crystal, symmetry, case, theory, result
titanium orthosilicate, "F-43m, No. 216", same cell size and shape as GeSiO₄, r²SCAN, "computed direct gap E_g,dir 5.378 eV"
TiPt₂Se₆, "P-3m1, No. 164", "ε_[1-100] = +2.4%, uniaxial", PBE+D3(BJ), a-axis length 3.748 Å; c-axis length 15.52 Å; density 8.150 g cm⁻³; ⟨d_NN⟩ 2.535 Å; shortest Ti nearest-neighbour distance 2.588 Å; maximum first-shell bond length around titanium 2.614 Å
RuNiAl₂, "P4/mmm, No. 123", ε_biax = +2% in the (001) plane, PET-OMat-S (machine-learned potential), strain energy 9.675 meV atom⁻¹; mean in-plane stress σ_∥ (positive = tensile) 5.972 GPa
Zr₄CdAlC₂, "P-6m2, No. 187", -, GGA-PBE, density of states N(E) averaged over approximately E_F ± 0.2 eV 0.582 states/eV per atom